DFT results

DFT (r2SCAN) run on GdFeC2 (space group Amm2) finished: cell volume per atom = 12.7 Å³/atom
DFT (r2SCAN) run on Mn2Se2S (space group C2/m) finished: cell volume per atom = 20.3 Å³/atom